1. beta-gallium oxide, Ni at an interstitial site, q = +2, 2 unpaired spins: hybrid DFT (HSE06) 6th shortest Ni–O interatomic distance 2.28 angstrom, spring constant along the line from nickel to the 6th closest oxygen atom -0.7 eV/Å², dNN(Ni–Ga) 2.37 angstrom, Ni–Ga stretching force constant for the nearest Ga atom 7.8 eV/Å²